First-principles data

HSEsol gives a (10-11) slab of rhombohedral IrPt₂Sn₄ (No. 166) (10.9 Å thick film) a density of states within about 0.2 eV of the Fermi level of 0.374 states/eV per atom. r²SCAN gives the point defect Ge_Ga in L12 Fe₃Ga (1 in every 8 substituted) a density of states within about 0.4 eV of the Fermi level of 0.434 states/eV per atom, a spin polarisation near the Fermi level of -33.45 %, a net spin moment of the cell of 57.87 μB and a largest spin moment on one atom of 2.588 μB. GFN1-xTB (tight binding) gives monoclinic InAl₂GaP₃As (No. 6) a volume of 23 Å³ per atom. r²SCAN predicts that tetragonal In₃S₄ (No. 141) has a density of states within about 0.4 eV of the Fermi level of 0.326 states/eV per atom. DD-r²SCANH predicts that the point defect Sn_Ga (site 1 of 2) in rhombohedral Ga₂PbBr₆ (No. 146) (1 in every 8 substituted) (remark: doubtful) has a computed widest gap near the Fermi level of 2.347 eV. LDA gives the (100) surface of AgAl3 (P4/nmm) (12.9 Å film) a work function of 4.4 eV. optB88-vdW predicts that the neutral point defect Vac_Bi (next to 3 P and 3 S) in monoclinic Bi₃PS₃ (No. 11) (28-atom supercell, referenced to the pure elements) (remark: doubtful: it includes the strain energy of another functional's geometry) has a formation energy of 3.1 eV. r²SCAN gives the neutral point defect Oᵢ in tetragonal Ta₃S₂ (No. 139) (25-atom supercell, referenced to the pure elements) (remark: doubtful: it includes the strain energy of another functional's geometry) a formation energy of -1.5 eV. HISS+SOC gives a (110) slab of cubic NaRaIrH₆ (No. 216) (11.2 Å thick film) an electron affinity of 1.1 eV. HSE06 gives the neutral point defect Vac_In (site 2 of 3) in orthorhombic In₅Al (No. 65) (supercell of 36 atoms) a density of states within about 0.4 eV of the Fermi level of 0.404 states/eV per atom. SCAN predicts that the point defect S_C in tetragonal Hf₂Ti₂CN₃ (No. 123) (1 in every 4 substituted) (remark: doubtful: it includes the strain energy of another functional's geometry) has a substitution energy of 0.4 eV. PBEsol+DMFT predicts that Mg substituting for Mn in L12 MnNi3 (Pm-3m) (11.1% Mg) has a largest lasting moment of a d shell in the paramagnet of 3.332 μB and a largest instantaneous moment of a d shell of 3.537 μB. MS-B86bl predicts that a (110) slab of tetragonal Zr₃Au (No. 123) (9.0 Å thick film) (remark: doubtful: it includes the strain energy of another functional's geometry) has a surface energy of 1.6 J/m². optPBE-vdW predicts that a (110) slab of monoclinic Au₂Ag₁₂In₅ (No. 12) (13.3 Å thick film) (remark: doubtful: it includes the strain energy of another functional's geometry) has a surface energy of 0.8 J/m². TASK gives a (100) slab of orthorhombic MgH₂OCl₂ (No. 62) (4.4 Å thick film) an electron affinity of 0.5 eV. r²SCANh gives the neutral point defect Vac_O in orthorhombic LiTiNO (No. 59) (supercell of 32 atoms) (remark: doubtful: the moment doesn't fit the electron count, so bands are partly filled on this k-mesh) a computed widest gap near the Fermi level of 1.173 eV, a computed gap between filled and empty levels of 0.000 eV, a net spin moment of the cell of 1 μB and a largest spin moment on one atom of 0.135 μB. PBEsol gives a (010) slab of monoclinic Pb₂Sn₂SeTe₃ (No. 12) (6.7 Å thick film) a work function of 4.2 eV. rVV10 predicts that an isolated sheet of tetragonal MnRuSe₂ (No. 115) (2 layers thick) has a cleavage energy of 0.5 J/m². vdW-DF-cx gives the neutral point defect Pt_S in triclinic La₆PtSe₃S₂ (No. 2) (supercell of 36 atoms) a density of states within about 0.4 eV of the Fermi level of 0.655 states/eV per atom. r²SCAN predicts that the point defect F_O (site 2 of 3) in monoclinic Sr₂HfPbO₆ (No. 14) (1 in every 24 substituted) has a lattice constant a of 5.838 Å, a lattice constant b of 5.941 Å, a lattice constant c of 10.13 Å, a mean distance from the doped site to its 2 nearest neighbours of 2.297 Å and a change in volume per atom of 1.725 %. HSE06 predicts that the neutral point defect Vac_Sc (14-fold site) in hexagonal Sc₆NiGa₂ (No. 189) (supercell of 27 atoms) (remark: doubtful) has a net spin moment of the cell of 5.146 μB. PET-OMAD-S (machine-learned potential) gives orthorhombic Ir₄CuAlGa₂ (No. 38) a bulk modulus of 228 GPa. PBEsol gives the neutral point defect Tiᵢ in tetragonal ZrTi₃O₈ (No. 115) (48-atom supercell, referenced to the pure elements) a formation energy of -0.3 eV. r²SCAN predicts that In2GaBi3 (P2/m) has a volume of 29 Å³ per atom. BEEF-vdW gives monoclinic Mn₃B₄ (No. 12) a net magnetic moment of 0.8 μB per atom. N12 predicts that monoclinic RuIr₃Pt₂Ni₂Si₈ (No. 8) has a density of states within about 0.4 eV of the Fermi level of 0.322 states/eV per atom and an energy of mixing from Ir2PtNiSi4 and Ru2PtNiSi4 in the Amm2 structure of -5.476 meV/atom. r²SCAN predicts that the point defect F_N (site 2 of 2) in trigonal Nb₆CN₂ (No. 149) (1 in every 6 substituted) has a substitution energy of 1.6 eV. PBEsol predicts that tetragonal Zr₄CN (No. 109) has an elastic constant C33 of 335.5 GPa, an elastic constant C44 of 104.3 GPa, a Poisson's ratio (Hill average) of 0.277, a longitudinal speed of sound in a polycrystal of 6.680 km/s, a transverse speed of sound in a polycrystal of 3.711 km/s and an elastic Debye temperature of 486.4 K. r²SCAN gives a neutral Ti vacancy in TiIrGe (P-62c) (36-atom cell) a density of states within about 0.4 eV of the Fermi level of 0.456 states/eV per atom. r²SCAN gives a (110) slab of chalcopyrite AISe (8.6 Å thick film) an ionization potential of 5.9 eV. HSE06 gives trigonal Sc₃AgIn₂ (No. 164) (remark: doubtful: it includes the strain energy of another functional's geometry) a formation energy of -0.5 eV per atom. HSE06 gives a (110) slab of tetragonal MgLa₃Al₂ (No. 123) (10.6 Å thick film) a work function of 2.9 eV.